{"formula": "LaYS2", "sg": "R-3m", "case": "neutral La vacancy, 28-atom cell", "xc": "DFT-r2SCAN", "mean outward relaxation of the nearest neighbours around the defect [Å]": -0.006, "largest host-atom relaxation distance [Å]": 0.035}
{"formula": "Li6CuB4O10", "sg": "P1", "case": "neutral O vacancy (V_{O}) (site 4 of 10), 42 atoms per supercell, pure elements as reference", "xc": "MACE-MPA-0 (machine-learned potential)", "ΔE_f [eV]": 4.7}